ωB97X-D3(BJ) gives gaseous GeH3(NMe2) (name: (dimethylamino)germane) a shortest centre–ligand Ge–H bond distance of 1.536 Å, a max. central atom-ligand distance d(Ge-H) of 1.549 Å, a Ge–N distance of 1.838 Å, a minimum H-Ge-H angle of 109 degrees, a largest H–Ge–H bond angle of 112 degrees and a smallest H–Ge–N bond angle of 107 degrees.
PBE0-D3(BJ) gives gaseous GeH3(OH) a min. d(Ge-H) (central atom–ligand) of 1.521 Å, a max. Ge-H bond length (central atom to ligand) of 1.532 Å, a central-atom-to-ligand Ge-O distance of 1.780 Å, an intrinsic atomic orbital (IAO) charge of the central Ge atom of 0.76 e and a Bader charge of the central Ge atom of 1.68 e.